DFT results

Calculations on Pb3GeS3Se (space group R3m, #160) with r2SCAN yield a volume of 26 Å³/atom.

Calculations on NbTaCaBaO6 (space group F-43m, #216) (uniaxial [001] strain of +1%) with PBEsol yield a volume of 13 Å³/atom.

Calculations on Tl2Co (space group Fddd, #70) with r2SCAN yield a volume of 21 Å³/atom.

With SevenNet-l3i5 (machine-learned potential), we obtain for ScInAlN3 (space group P3m1) (-2.4% uniaxial strain along [0001]) a volume of 14 Å³/atom.

Calculations on Zn3Hg3Se4Te2 (space group P3m1, #156) (uniaxial [0001] strain of -4.5%) with Stillinger-Weber (force field) yield a volume of 27 Å³/atom.

With SevenNet-0 (machine-learned potential), we obtain for Co3Ru7Nb2 (space group Pm, #6) a volume of 14 Å³/atom.

With r2SCAN, we obtain for Al6Cu3Ag (space group P3m1, #156) a volume of 15 Å³/atom.

Calculations on Bi4Mg4Na2KCs (space group I4mm, #107) with HSE06 yield a volume of 34 Å³/atom.

Calculations on 2H-germanium carbide with PBEsol yield a volume of 12 Å³/atom.

Calculations on InGa4As3Sb2 (space group R3m) with r2SCAN yield a volume of 26 Å³/atom.

Calculations on PoBiBr (space group P3m1, #156) with rev-vdW-DF2 yield a volume of 36 Å³/atom.

With rVV10, we obtain for tetragonal CHN (space group I4mm, #107) (at p = 2 GPa) a volume of 11 Å³/atom.